Simulation summary

compound & symmetry & case & theory & remark & result \\
\hline
stannite CCdTS & - & lead incorporated on the tin sublattice, 1 out of 4 & HSE06 hybrid DFT & - & calculated electronic gap between occupied and empty levels 0.580 eV \\
InGa2AsSb2 & Pm & Se substituting for As (next to 4 Ga), 1 in 4 & PBEsol+D3(BJ) & - & calculated electronic gap between occupied and empty levels 0.000 eV \\
ordered InP$_{0.375}$Sb$_{0.625}$ & R3m & - & DFT (PBEsol) & doubtful: it relaxed to a cell whose proportions differ from the given one's by over 8% & calculated electronic gap between occupied and empty levels 0.017 eV \\
LiTaIrAl & F$\bar{4}$3m & neutral antisite tantalum on the lithium sublattice, periodic cell with 32 atoms & HSE06 hybrid DFT & - & calculated electronic gap between occupied and empty levels 0.000 eV; maximum spin magnetic moment on a single atom 0.798 Bohr magnetons \\